compound, system, functional, remark, barrier to hop into a neighbouring Ta vacancy [eV]
substitutional Pt on the Ta site in amorphous TaC, avg. over sites, RPBE on r2SCAN geometries, not checked against measurements; a learned potential made the glass; other atoms move most in some hops; some hops don't start from their lowest state; sites were chosen for an easy hop of the host's atom, 0.49